First-principles data

[evGW0@r²SCAN] ordered Ga0.25Al0.75P (Pmm2, orthorhombic), neutral Al-on-Ga antisite defect (Al(Ga)), under -0.75% of biaxial strain in the (100) plane ({110} on the underlying cubic axes), 32-atom cell: computed largest spacing between adjacent energy levels near the Fermi level = 2.255 eV, computed HOMO-LUMO gap = 2.255 eV